Calculated properties

## thermal Co(EtCp)2/O₃ process depositing Co on Co(0001), doses: 10 Pa for 2 s then 100 Pa for 10 s, with 5 s purges
a mean-field microkinetic model on optB88-vdW//rev-vdW-DF2 (worse than guessing on published processes) results
remark: this model missed its lab check; the growth of metal is probably false, as such processes give oxides; the model has no sink for the precursor's carbon, so any that stays limits growth; no sign that the precursor is stable; saturation is unsure, as dense layers rebuild the surface
ALD window upper limit (scan range 50–400 °C): 400 °C

## thermal ALD of Ir on Ir(211) using Ir(EtCp)(COD) and HCOOH, doses: 10 Pa for 2 s then 100 Pa for 10 s, with 5 s purges, cod: 1,5-cyclooctadiene
a mean-field microkinetic model on RPBE//rev-vdW-DF2 (worse than guessing on published processes) results
remark: this model missed its lab check; every site acts as a step edge in the model; the precursor already loosens a ligand as it lands; the model has no sink for the precursor's carbon, so any that stays limits growth; no sign that the precursor is stable
ALD window upper limit (scan range 50–400 °C): 400 °C